Computed values

| Formula | Space group | Case | Functional | Remark | Result |
|---|---|---|---|---|---|
| monoclinic Zn3Ta2O8 | C2/c, No. 15 | Co_Zn center (site 1 of 2), substituted fraction x = 1/6 | PBEsol+SOC | - | total magnetic moment per cell 2.996 Bohr magnetons; maximum spin magnetic moment on a single atom 2.497 Bohr magnetons; magnitude of the largest atomic orbital magnetic moment 0.181 Bohr magnetons |
| monoclinic Cs2HfF4Cl2 | C2/m, No. 12 | S_Cl center, substituted fraction x = 1/8 | PBEsol | - | total magnetic moment per cell 1 Bohr magnetons; maximum spin magnetic moment on a single atom 0.689 Bohr magnetons |
| In6GaN2As5 | Cm | Ti substituting for In (site 2 of 6), 1 in 18 | HISS | - | total magnetic moment per cell 0.901 Bohr magnetons; maximum spin magnetic moment on a single atom 0.853 Bohr magnetons |
| trigonal SrCoO6At | P312, No. 149 | neutral O_i center, calculated in a cell of 27 atoms | r2SCAN | - | total magnetic moment per cell 2 Bohr magnetons; maximum spin magnetic moment on a single atom 1.340 Bohr magnetons |
| O1-NiO2 | P-3m1 | Cu substituting for Ni, 1 in 9 | rVV10 | - | total magnetic moment per cell 0.999 Bohr magnetons; maximum spin magnetic moment on a single atom 0.420 Bohr magnetons |
| monoclinic Ba2CN2I2 | C2/m, No. 12 | neutral Va_Ba center, calculated in a cell of 28 atoms | r2SCAN | - | total magnetic moment per cell 2 Bohr magnetons; maximum spin magnetic moment on a single atom 0.395 Bohr magnetons |
| tetragonal Li2PtF6 | P4_2/mnm, No. 136 | neutral H_i center, calculated in a cell of 36 atoms | N12 | - | total magnetic moment per cell 1 Bohr magnetons; maximum spin magnetic moment on a single atom 0.316 Bohr magnetons |
| rhombohedral LaGaO3 | R-3c, No. 167 | Be_Ga center, substituted fraction x = 1/6 | PBEsol | - | total magnetic moment per cell 1 Bohr magnetons; maximum spin magnetic moment on a single atom 0.290 Bohr magnetons |
| trigonal Hf3Sn2S2Se8 | P-3m1, No. 164 | Ga_Sn center, substituted fraction x = 1/6 | mBEEF | doubtful: the moment doesn't fit the electron count, so bands are partly filled on this k-mesh | total magnetic moment per cell 0.746 Bohr magnetons; maximum spin magnetic moment on a single atom 0.172 Bohr magnetons |
| Na3TeF | R-3m | Sb substituting for Te, 1 in 7 | r2SCAN | - | total magnetic moment per cell 0.999 Bohr magnetons; maximum spin magnetic moment on a single atom 0.270 Bohr magnetons |
| monoclinic Zn3Mo2O9 | P2_1/m, No. 11 | Ga_Zn center (site 3 of 3), substituted fraction x = 1/6 | rVV10 | - | total magnetic moment per cell 0.999 Bohr magnetons; maximum spin magnetic moment on a single atom 0.391 Bohr magnetons |
| Ga2AlN3 | P-4m2 | neutral Ga vacancy (site 3 of 3), 48-atom cell | PBEsol | - | total magnetic moment per cell 3 Bohr magnetons; maximum spin magnetic moment on a single atom 0.509 Bohr magnetons |
| rhombohedral BaTiO3 | R3m | Cr substituting for Ti, 11.1% Cr | PBEsol | - | total magnetic moment per cell 2 Bohr magnetons; maximum spin magnetic moment on a single atom 1.605 Bohr magnetons |
| monoclinic BaMoO4 | C2/c, No. 15 | Ir_Mo center, substituted fraction x = 1/4 | PBEsol | - | total magnetic moment per cell 1 Bohr magnetons; maximum spin magnetic moment on a single atom 0.446 Bohr magnetons; median ħω of optical transitions 6.785 eV |
| orthorhombic ordered In0.2Al0.8N | Imm2, No. 44 | neutral Va_N center (next to 3 Al and 1 In), calculated in a cell of 50 atoms | PBEsol | - | total magnetic moment per cell 1 Bohr magnetons; maximum spin magnetic moment on a single atom 0.064 Bohr magnetons |
| tetragonal Cd2HgS2Te | I-4m2, No. 119 | Sb_Te center, substituted fraction x = 1/5 | r2SCAN | - | total magnetic moment per cell 1 Bohr magnetons; maximum spin magnetic moment on a single atom 0.249 Bohr magnetons |